Calculated properties

We ran r2SCAN on Rh6Ga5Sn (space group #65) and found that its imaginary part of the interband dielectric function at 0.5 eV is 26, its imaginary part of the interband dielectric function at 0.75 eV is 13, its imaginary part of the interband dielectric function at 1 eV is 16, its imaginary part of the interband dielectric function at 1.25 eV is 17, its imaginary part of the interband dielectric function at 1.5 eV is 14 and its imaginary part of the interband dielectric function at 2 eV is 14.

We ran r2SCAN on Hf6MoZn5 (space group #65) and found that its spectral reflectance R(λ) at 450 nm is 53 %, its spectral reflectance R(λ) at 550 nm is 54 %, its spectral reflectance R(λ) at 633 nm is 53 % and its spectral reflectance R(λ) at 650 nm is 53 %.

We ran r2SCAN+rVV10 on MgSb (space group #61) and found that its average volume per atom is 26.8 Å³ per atom.

When Ca6AgZn5 (space group #65) is calculated with r2SCAN, the spectral reflectance R(λ) at 450 nm is 51 %, the spectral reflectance R(λ) at 550 nm is 47 %, the spectral reflectance R(λ) at 633 nm is 49 % and the spectral reflectance R(λ) at 650 nm is 57 %.